BaVO₆P (P2₁/c, #14), (010) slab, O termination above Ba, from the bulk band edges by r2SCAN => ionization energy 6.77 eV